When the Pd1 Pt3 V2 (010) surface (space group Cmmm, #65) (11.4 Å thick film) is calculated with r²SCAN, the density of states within about 0.2 eV of the Fermi level is 0.793 states/eV per atom, the spin polarisation near the Fermi level is 52.82 % and the largest spin moment on one atom is 2.092 μB. When Nb2 Rh1 (space group I4/mcm, #140) is calculated with GGA-PBEsol, the density of states within about 0.2 eV of the Fermi level is 0.806 states/eV per atom, the shear modulus (Hill average) is 66.86 GPa, the Young's modulus (Hill average) is 182.1 GPa, the elastic constant C11 is 315.7 GPa, the elastic constant C12 is 180.5 GPa and the elastic constant C13 is 151.3 GPa. We ran GGA-PBEsol on the (110) surface of RuFeIr4 (space group Pmmm) (4.4 Å film) and found that its density of states within about 0.2 eV of the Fermi level is 1.399 states/eV per atom, its spin polarisation near the Fermi level is -0.22 % and its largest spin moment on one atom is 2.719 μB. When the Al4 Cu1 Ti2 (11-20) surface (space group R3m, #160) (7.0 Å thick film) is calculated with GGA-PBEsol, the density of states within about 0.2 eV of the Fermi level is 0.835 states/eV per atom. We ran GGA-PBEsol on the Fe2 P2 Sr1 (101) surface (space group I4/mmm, #139) (7.1 Å thick film) and found that its density of states within about 0.2 eV of the Fermi level is 0.906 states/eV per atom, its spin polarisation near the Fermi level is -43.30 % and its largest spin moment on one atom is 1.553 μB. When a film with its surfaces parallel to the (110) planes of Pt1 Ti1 (around 8 angstroms thick, outermost platinum swapped out for nickel) is calculated with HISS, the density of states within about 0.2 eV of the Fermi level is 0.403 states/eV per atom. We ran GGA-PBEsol on a film with its surfaces parallel to the (110) planes of Al1 Gd1 (thickness ≈ 8 Å) and found that its density of states within about 0.2 eV of the Fermi level is 1.140 states/eV per atom, its spin polarisation near the Fermi level is -8.72 % and its largest spin moment on one atom is 6.917 μB. We ran HSE on the Ca1 Cu1 Ga2 Pd1 (100) surface (space group I-4m2, #119) (8.5 Å thick film) (remark: doubtful) and found that its density of states within about 0.2 eV of the Fermi level is 0.366 states/eV per atom. We ran HISS on the (11-20) surface of Ti2PtNiAl2 (space group P-6m2) (8.7 Å film) and found that its density of states within about 0.2 eV of the Fermi level is 0.556 states/eV per atom. When the Pd1 Y3 Zn2 (110) surface (space group P4/mmm, #123) (5.0 Å thick film) is calculated with r²SCAN, the density of states within about 0.2 eV of the Fermi level is 1.106 states/eV per atom. When a film with its surfaces parallel to the (110) planes of Ge1 S4 Sc5 (t_film ≈ 12 Å, surface ∥ parent {210}_cubic) is calculated with HSEsol+SOC, the density of states within about 0.2 eV of the Fermi level is 0.381 states/eV per atom. When the orthorhombic IrSi (110) surface (9.8 Å thick film) is calculated with r²SCAN, the density of states within about 0.2 eV of the Fermi level is 0.347 states/eV per atom. When the Cu5 Pd2 Rh1 (100) surface (space group I4/mmm, #139) (5.7 Å thick film) is calculated with GGA-PBEsol, the density of states within about 0.2 eV of the Fermi level is 1.144 states/eV per atom. When a film with its surfaces parallel to the (10-10) planes of Ga1 Pt2 Y1 (with a thickness of about 11 Å, orientation given in the ordered crystal's own axes) is calculated with WC, the density of states within about 0.2 eV of the Fermi level is 0.477 states/eV per atom. When the (010) surface of Nb2IrPdSi2 (space group Pmc21) (7.3 Å film) is calculated with GGA-PBEsol, the density of states within about 0.2 eV of the Fermi level is 0.775 states/eV per atom. When a film with its surfaces parallel to the (110) planes of Al1 Cu1 Mn1 Pt1 (around 11 angstroms thick, outermost aluminum swapped out for indium) is calculated with vdW-DF-cx, the density of states within about 0.2 eV of the Fermi level is 0.469 states/eV per atom, the spin polarisation near the Fermi level is -17.14 % and the largest spin moment on one atom is 3.847 μB.